Computed values

Crystal  Symmetry  Theory  R(450 nm) [%]  R(550 nm) [%]  R(633 nm) [%]  R(650 nm) [%]
Sc6IrPt5  Cmmm  r2SCAN  19  55  64  65